DFT results

one-shot HSE06 on r²SCAN+rVV10 orbitals and geometries gives brookite TiO2(100) (Pbca, free-standing slab, 6 cation layers) (indices based on a 9.2 × 5.4 × 5.1 Å unit cell, -2% in-plane biaxial strain, no adsorbates) (remark: not checked against measurements; these methods wrongly put other TiO2 phases below rutile) an energy relative to the bulk rutile (P42/mnm) phase without strain of 294.0 meV per cation and an energy of the equally strained crystal that it was cut from relative to the bulk rutile (P42/mnm) phase without strain of -23.2 meV per cation.